{"formula": "La2TaNbO8", "sg": "P2, No. 3", "xc": "r²SCAN", "CBM effective mass [m0]": 2.44}
{"formula": "C3H3N7S3", "sg": "P-1, No. 2", "case": "under 4.5 GPa", "xc": "r2SCAN+D3(BJ)", "remark": "doubtful", "CBM effective mass [m0]": 0.80}
{"formula": "zinc-blende SiGe", "sg": "F-43m, No. 216", "case": "+2% uniaxial deformation along [001]", "xc": "r²SCAN", "CBM effective mass [m0]": 0.27}
{"formula": "BaAl2HfO6", "sg": "R-3, No. 148", "xc": "r²SCAN", "CBM effective mass [m0]": 0.59}
{"formula": "zinc telluride (ZnTe)", "sg": "P6_422, No. 181", "xc": "r²SCAN", "CBM effective mass [m0]": 0.09, "experiment": "ZnTe (cubic (Td), F-43m): electron mass = 0.12 m_e (single crystal)"}
{"formula": "NaNbO3", "sg": "P4mm", "case": "+3.6% shear strain between [001] and [110]", "xc": "HSE06", "CBM effective mass [m0]": 0.49}
{"formula": "CsRbWO4", "sg": "I-4, No. 82", "case": "at the lattice parameters of CsRbOsO4", "xc": "PBEsol", "CBM effective mass [m0]": 0.65}
{"formula": "Bi2SbGaS6", "sg": "R3m, No. 160", "xc": "rVV10", "remark": "doubtful", "CBM effective mass [m0]": 0.28}